DFT results

DFT-HSE06 gives InGa<sub>3</sub>AsSb<sub>3</sub> [Cm, no. 8] a DOS within ~0.2 eV of E<sub>F</sub> of 0.348 states/eV per atom.
DFT-PBEsol predicts that a (10-10)-oriented surface of Ta<sub>4</sub>W<sub>2</sub>Mo<sub>3</sub> [P-3m1, no. 164] (11.7 Å film) has a DOS within ~0.2 eV of E<sub>F</sub> of 0.799 states/eV per atom.